Simulation summary

| Compound | Space group | System | measured | Method | Remark | Result |
|---|---|---|---|---|---|---|
| cubic C | Fd-3m, No. 227 | (110) face, slab thickness 10.1 Å, H-passivated | - | GGA-PBEsol | - | z_max − z_min of the non-H nuclei in the slab 8.755 Å; d_min (non-H atoms only) 1.519 Å |
| tetragonal Ag2InAlSe4 | I-4, No. 82 | (100) face, film thickness 12.0 Å | - | HSE06@PBE | - | theoretical Eg (direct) 1.452 eV |
| LiGaSe2 | - | (11-20)-cut slab, ca. 8 Å thick, in the ordered crystal's own setting | - | r2SCAN+D4 | - | valence band maximum below the vacuum level 6.04 eV |
| rhombohedral FePd | R-3m, No. 166 | (10-10) face, film thickness 5.5 Å | - | GGA-PBE | - | magnetization M 1.66 μB/atom |
| monoclinic WMo2ReS8 | Pm, No. 6 | nanosheet, 1-layer-thick film | - | PBE+D3(BJ) | - | WF 4.06 eV |
| trigonal MoRu2Ir2Al4 | P3m1, No. 156 | neutral antisite Ru on the Ir sublattice (RuIr) (next to 7 Al and 1 Ru), 36-atom simulation cell | - | GGA-PBEsol | - | electronic density of states near the Fermi level (within about 0.4 eV) 0.740 states/eV per atom |
| WMoSeSTe2 | - | nanosheet | - | GGA-PBE | - | theoretical bandgap 1.23 eV |
| LiNbO3-type MnSnO3 | - | - | - | LDA+U | not the ground state | electronic density of states near the Fermi level (within about 0.4 eV) 0.030 states/eV per atom; spin polarization near the Fermi level 71.03 %; maximum site-projected spin moment 4.484 μ_B |
| trigonal LaYS3 | P3m1, No. 156 | (11-20) face, film thickness 4.5 Å | - | GGA-PBEsol | - | nearest-neighbor distance averaged over all atoms 2.624 Å; slab thickness d between the centres of the outermost atoms 3.080 Å; closest atom–atom distance 2.568 Å |
| BiSbSTe2 | Cm | - | - | PBE+D3(BJ) | - | theoretical bandgap 0.18 eV |
| TiMoS4 | Cm | sheet, 2 layers | - | r2SCAN+rVV10 | - | WF 6.33 eV |
| Sc2GaN3 | Cmc21 | - | - | GGA-PBE | doubtful: it includes the strain energy of another functional's geometry | enthalpy of formation -1.26 eV per atom |
| orthorhombic CdSn5O6 | Pmm2, No. 25 | N dopant on an O site (NO) (site 2 of 4), dopant: N, 8.33% | - | rVV10 | - | electronic density of states near the Fermi level (within about 0.4 eV) 0.123 states/eV per atom |
| rhombohedral Si4C | R3m, No. 160 | (11-20) face, film thickness 7.0 Å | Si0.8C0.2 (alloy, amorphous): band gap 2.0 eV (film, plasma-deposited from SiH4 and C2H4) | GGA-PBEsol | - | theoretical bandgap 0.00 eV |
| orthorhombic Mo5B2Si | Fmmm, No. 69 | C dopant on a B site (CB), on 1 of 8 sublattice sites | - | DFT-LDA | doubtful: it includes the strain energy of another functional's geometry | energy of substitution 1.66 eV |
| hexagonal NbWS2Se2 | P-6m2, No. 187 | - | - | PBE+D3(BJ) | - | unit-cell edge length a 3.273 Å; lattice parameter c 12.39 Å |